{"compound": "Rh(CH2CHCH2)3 adsorbed on the Rh(111) surface precovered with 5.7 × 10^14 CO/cm²", "system": "1.57 nm² cell", "method": "rev-vdW-DF2", "shortest C–Rh bond length between adsorbate and surface [Å]": 2.12, "longest Rh-C bond length in the adsorbate [Å]": 2.46, "maximum C–C bond distance in the adsorbate [Å]": 1.46}